First-principles data

When trivalent Ge center back-bonded to two Ge atoms and one O atom near the Ge(001)/GeO2 interface (0.9 Å into the Ge from interface 1, total charge 0, reaction: Ge-H + NH3 → Ge-NH2 + H2) is calculated with RPBE (remark: one path at one site in one model; the bonds that change differ from those named; an end point may not be fully relaxed; may include a change elsewhere in the stack; not checked against measurements), the FS energy vs. lone neutral passivated center and NH3(g) is 0.87 eV.